Computed values

We ran PBEsol, from the optical spectrum on SrZn2 (Imma, #74) (wavelength: 555, thickness: 10) and found that its free-carrier plasma frequency ω_p is 3.78 eV. When SbAsTe3 (P-3m1, #164) is calculated with hybrid DFT (HSE06), the calculated electronic band gap is 0.5 eV.